First-principles data

[TASK] oxygen interstitial close to the amorphous Al2O3/amorphous InGaZn4O7 interface, 0.1 Å into the amorphous Al2O3 from interface 1, bonded to 2 O at charge +2, bonded to 2 Al + 3 Zn at charge -2 (remark: one site in one model; one charge is only metastable; the glass itself may hold the carrier; not converged with the cell's size; the same calculation in HSE06 missed its lab check): transition level above valence band of amorphous InGaZn4O7 (+2/0) = -0.32 eV
[r²SCAN] N on O's site near the interface of amorphous HfO2 on amorphous InGaZn4O7, 0.5 Å into the amorphous InGaZn4O7 from interface 1 (remark: one site in one model; the glass itself may hold the carrier; the defect moves or rebonds away from this site; the same calculation in HSE06 missed its lab check): transition level above valence band of amorphous InGaZn4O7 (+3/-1) = 0.96 eV